DFT results

[r2SCAN] AuGaSiF6 [P21/c]: formation energy from the elements = -2.67 eV atom⁻¹
[r2SCANh] BiCuS2 [Pnma, #62]: total magnetic moment per atom = 0.00 μB/atom
[diffusion Monte Carlo on cohesion (with LDA's fixed nodes)] F3O4SSb [P212121, #19]: DMC atomization energy per atom = 3.92 eV atom⁻¹
[G0W0 from r2SCAN] Li4Na2Te9Ti4 [P3m1, #156], start: r²SCAN: Z(EF) from r2SCAN-based G0W0 = 0.56, reduction in band dispersion at EF by G₀W₀ corrections to r²SCAN = -20 %, occupied bandwidth from G₀W₀ on top of r²SCAN = 5.86 eV
[r2SCAN] FNW [P4/nmm, #129]: formation energy from the elements = -1.27 eV atom⁻¹
[r2SCAN] FeHgSn2 [P-6m2]: average volume per atom = 22.4 Å3/atom
[PBEsol+DMFT at 600 K with a fixed double counting, paramagnetic] CCr6Ga3N2 [P63/mcm, #193], double counting: fixed, bands: pbesol, kelvin: 600: PM-state E_gap (DMFT) = 0.0 eV, m*/m_band (DMFT) = 3.05, DMFT Sommerfeld coefficient Cel/T per formula unit = 113.8 mJ/(mol K²), long-lived local magnetic moment (DMFT) = 1.50 μB, DMFT instantaneous local magnetic moment = 2.46 μB
[r2SCAN+rVV10] LaPtPO [C2/c]: D_calc = 9.09 g/cc, decomposition energy (negative if stable) = 49 meV atom⁻¹, cohesive energy of the solid = 6.33 eV atom⁻¹, DOS at EF = 0.31 per eV per atom
[PBEsol+DMFT at 600 K, paramagnetic] BaKMoNbO6 [Fddd, #70], double counting: following, bands: pbesol, kelvin: 600: PM-state E_gap (DMFT) = 0.0 eV, m*/m_band (DMFT) = 2.03, DMFT Sommerfeld coefficient Cel/T per formula unit = 29.8 mJ/(mol K²), largest long-lived local moment along one axis in paramagnetic DMFT = 0.87 μB, maximum DMFT instantaneous local moment √⟨m_z²⟩ = 1.85 μB
[HSE06] AlInS4SeZn2 [R3m, #160]: calculated direct band gap = 1.98 eV, calculated band gap with SOC = 1.85 eV
[r2SCAN] CuDyGe3 [Cmmm, #65]: average volume per atom = 18.6 Å3/atom
[HSE06] MgVSiO4 [Imma]: calculated direct band gap = 4.10 eV
[r2SCAN+rVV10] Pd2O(SO4) [C2/m]: total magnetic moment per atom = 0.00 μB/atom
[HSE06] Cu2Ho2O5 [Pna21, #33] (remark: 4f levels left out): calculated direct band gap = 3.65 eV
[r2SCAN+rVV10] ordered Mg0.5Hg0.25Zn0.25Te(001) [I-4, #82]: γ_surf = 0.45 J/m^2
[r2SCAN+rVV10] CuTaWO7 [P21]: total magnetic moment per atom = 0.00 μB/atom
[r2SCAN+U] Cu2MnO6Ti [P1, #1]: average volume per atom = 10.1 Å3/atom
[PBEsol+DMFT at 600 K with a fixed double counting, paramagnetic] Ca2NiP3Zn2 [P63/mmc, #194]: PM-state E_gap (DMFT) = 0.0 eV, m*/m_band (DMFT) = 1.60, DMFT Sommerfeld coefficient Cel/T per formula unit = 10.1 mJ/(mol K²), maximum DMFT instantaneous local moment √⟨m_z²⟩ = 0.97 μB, largest long-lived local moment along one axis in paramagnetic DMFT = 0.20 μB
[r2SCAN] FeMnPt2 [P4/mmm, #123]: total magnetic moment per atom = 0.00 μB/atom
[r2SCAN] Ca3Sn [Pnma, #62]: formation energy from the elements = -0.53 eV atom⁻¹
[AMSET (on r2SCAN's bands)] ClI2OTa [C2/m, #12], light: lamp, lifetime: 1, gap: HSE06, bands: semilocal: electron drift mobility in the PV cell = 1.5 cm²/(V s), μh in the photovoltaic cell = 3.4 cm²/(V s)
[r2SCAN] As2Ba5C [I41/a, #88]: average volume per atom = 46.9 Å3/atom
[r2SCAN] CoMnO3(OH) [Pmn21]: average volume per atom = 7.8 Å3/atom
[r2SCAN+rVV10] ordered AgTe0.5S1.5(001) [Cc, #9]: γ_surf = 0.42 J/m^2
[r2SCAN+rVV10] S9Sc6Zr2 [P-31m, #162]: total magnetic moment per atom = 0.00 μB/atom
[r2SCAN+U] F3Li6Mn2O5 [C2/m, #12] (remark: the magnetic order is undecided): maximum local magnetic moment = 3.32 μB, volume magnetization μ0M = 0.09 T, E(lowest non-FM order) − E(FM) = -19 meV per magnetic atom
[r2SCAN] Mn2Au3 [I4/mmm]: shear modulus G = 34.6 GPa, Young's modulus E = 95.3 GPa
[AFQMC on cohesion (with the RPA's size correction)] B5C2 [P21/c, #14]: E_coh (AFQMC) = 6.55 eV atom⁻¹, fraction of the cohesive energy due to electron correlation = 27 %
[r2SCAN] calcium phosphide [R-3c, #167]: total magnetic moment per atom = 0.00 μB/atom
[derived from the filling of voids (the only filling that fitted)] O4V3 [I4/mmm, #139]: interstitial lithium storage capacity = 120 mAh/g
[r2SCAN+U] MgNiO2 [Pnnm]: compression modulus = 185 GPa
[r2SCAN] Ga3N2 [Imm2, #44]: formation energy from the elements = -0.16 eV atom⁻¹